Computed values

| crystal | case | method | calculated gap between filled and empty levels [eV] | net spin moment of the cell [μB] | largest spin moment on one atom [μB] |
|---|---|---|---|---|---|
| perovskite RbUO3 | potassium-for-rubidium substitution, 1 in 8 | DFT-HSE06 | 3.402 | 8 | 0.877 |